First-principles data

With r²SCAN, we obtain for hexagonal YTi2Al6 [P6/mmm] a ΔEf of -0.34 eV/atom.
With GGA-PBEsol, we obtain for monoclinic MgCuSe2 [Cm] a ΔEf of -0.57 eV/atom.
With mBEEF, we obtain for orthorhombic sodium diselenide [Immm] (remark: doubtful: it includes the strain energy of another functional's geometry) a ΔEf of -0.89 eV/atom. When NaSe (P-62m) is measured, the formation enthalpy is -194.2 kJ/mol.
Calculations on tetragonal Ta2NiAu [P4mm] with r²SCAN yield a ΔEf of -0.16 eV/atom.